First-principles data

a-SiO2 (4.1 OH/nm²), reaction [C5H13O2Si]* + Ru(PhEt)(Et-chd) → [C5H13O2Si]Ru(PhEt)* + Et-chd (Ru(PhEt)(Et-chd) = (1-ethyl-1,4-cyclohexadiene)(ethylbenzene)ruthenium) at a full inhibitor layer of trimethoxy(propyl)silane (bound by Si(nPr)(OMe)3 + H* → SiC5H13O2* + CH4O; 2.8 per nm²), 1.45 nm² cell by optB88-vdW//r²SCAN+rVV10 (remark: not checked against measurements; crowded by its periodic images; from a constrained structure, not a true saddle; one patch of a glass that a learned potential made; the constraint may raise the top; the slab has a lower form; the true top may be higher) => reaction barrier from the adsorbed state 2.85 eV
an isolated pair of neutral B and Hf atoms, lowest electronic state found, spin-unrestricted by scalar-relativistic r²SCAN => ⟨S²⟩ value at R = 1 Å 0.76, ⟨S²⟩ value at R = 1.1 Å 0.76, ⟨S²⟩ value at R = 1.2 Å 0.75, ⟨S²⟩ value at R = 1.3 Å 0.75, ⟨S²⟩ value at R = 1.4 Å 0.75, ⟨S²⟩ value at R = 1.5 Å 0.77